Simulation summary

Zn<sub>3</sub>Bi<sub>2</sub> (space group Pn-3m, No. 224) | LDA (remark: without LO-TO splitting) | highest zone-center phonon frequency: 151 cm-1
HfCrTiN3 (space group P3m1) | MACE-MPA-0 (machine-learned potential) (remark: not the ground state; without LO-TO splitting) | highest zone-center phonon frequency: 481 cm-1